PBEsol run on Ti3Pd2 (space group P4/mmm) finished: net magnetic moment μ = 0.00 μB per atom
PBEsol run on Mn3Au4 (space group I4/mmm), (110) surface, 4.7 Å film (remark: not the ground state) finished: net magnetic moment μ = 1.81 μB per atom
WC run on tetragonal Zn2Au3Ti (space group #123), (110) surface plane, 8.6 Å thick finished: net magnetic moment μ = 0.18 μB per atom
r2SCAN run on rhombohedral Co3FeN (space group #166) finished: net magnetic moment μ = 1.60 μB per atom
BLYP run on monoclinic InMoO4 (space group #14) finished: net magnetic moment μ = 0.09 μB per atom
PBEsol run on Co2PdNi2 (space group R-3m), (10-11) surface, 6.6 Å film finished: net magnetic moment μ = 1.05 μB per atom
PBEsol run on FeCo3Ga2 (space group P4/mmm) finished: net magnetic moment μ = 0.86 μB per atom
rev-vdW-DF2+SOC run on 2H-VSe2, 2D form, 1L finished: net magnetic moment μ = 0.34 μB per atom
HSE06 run on orthorhombic U4SbPN4 (space group #65) finished: net magnetic moment μ = 0.60 μB per atom
r2SCAN run on monoclinic Al5Ni2Co2Ru (space group #8), (11-20) surface plane, 4.1 Å thick finished: net magnetic moment μ = 0.30 μB per atom
r2SCAN run on monoclinic Cu3NiCo (space group #8) finished: net magnetic moment μ = 0.42 μB per atom
PBEsol run on tetragonal Al2Cu2Co (space group #107), (110) surface plane, 8.4 Å thick finished: net magnetic moment μ = 0.00 μB per atom
r2SCAN run on WFeIr2 (space group I4/mmm) finished: net magnetic moment μ = 0.66 μB per atom
r2SCAN run on monoclinic Co2Ge3O8 (space group #12), (100) surface plane, 4.8 Å thick finished: net magnetic moment μ = 0.46 μB per atom
OFR2 run on TiCoNiCu (space group P4mm) finished: net magnetic moment μ = 0.10 μB per atom
r2SCAN run on orthorhombic VO2 (space group #63), (010) surface plane, 10.4 Å thick finished: net magnetic moment μ = 0.33 μB per atom
HSE06 run on orthorhombic RhIr2Fe (space group #25), (110) surface plane, 4.3 Å thick (remark: not the ground state) finished: net magnetic moment μ = 0.95 μB per atom
LDA run on monoclinic PdCoFe10 (space group #12) finished: net magnetic moment μ = 2.27 μB per atom
PBEsol run on tetragonal Al2VTi (space group #123), (110) surface plane, 5.8 Å thick finished: net magnetic moment μ = 0.11 μB per atom
BEEF-vdW run on rhombohedral Al4RhIr2Ti (space group #166) (remark: not the ground state) finished: net magnetic moment μ = 0.21 μB per atom
r2SCAN+rVV10 run on monoclinic NiPdCo (space group #12), (001) surface plane, 10.1 Å thick finished: net magnetic moment μ = 1.03 μB per atom
HSE06 run on orthorhombic Ni5Fe (space group #65), (010) surface plane, 20.8 Å thick finished: net magnetic moment μ = 1.25 μB per atom
LDA run on AuPtFe2, (110)-oriented film, with a thickness of about 8 Å finished: net magnetic moment μ = 1.54 μB per atom
HSE03 run on PbFCl-type GdOCl, (100) surface plane, 9.7 Å thick finished: net magnetic moment μ = 2.33 μB per atom
HSE06+D3(BJ) run on monoclinic VTe2, 2D form, 2-layer slab finished: net magnetic moment μ = 0.46 μB per atom
PBEsol run on FeCo4Ni8 (space group C2/m), (100) surface, 11.7 Å film finished: net magnetic moment μ = 1.14 μB per atom
HSE06 run on Mn3Ni2 (space group P4/mmm), (101) surface, 10.8 Å film finished: net magnetic moment μ = 2.89 μB per atom
BEEF-vdW run on monoclinic RhCa2F8 (space group #12), (001) surface plane, 12.7 Å thick finished: net magnetic moment μ = 0.09 μB per atom
GAM run on orthorhombic NiCo4 (space group #71), (001) surface plane, 12.2 Å thick finished: net magnetic moment μ = 1.56 μB per atom
r2SCAN run on double perovskite NbHoBa2O6 finished: net magnetic moment μ = 0.40 μB per atom
r2SCAN run on Rh3Ni4 (space group I4/mmm), (101) surface, 7.8 Å film finished: net magnetic moment μ = 0.92 μB per atom
r2SCAN run on tetragonal Fe4ZrSi2 (space group #136), (100) surface plane, 10.3 Å thick finished: net magnetic moment μ = 1.50 μB per atom